r2SCAN+rVV10 predicts that C8H11Cl2CuN2 (P-1) has a bandgap pressure coefficient αP of -14.6 meV/GPa, a computed change in band gap per unit volumetric strain of 0.24 eV, a computed V(∂Eg^dir/∂V) of 0.15 eV and a bulk modulus under hydrostatic loading of 16.7 GPa.
DFT-r2SCAN gives Ba2InAlO5 (P63/mmc, no. 194) a bandgap pressure coefficient αP of -4.5 meV/GPa, a computed change in band gap per unit volumetric strain of 0.49 eV, a computed V(∂Eg^dir/∂V) of 0.49 eV and a bulk modulus under hydrostatic loading of 108 GPa.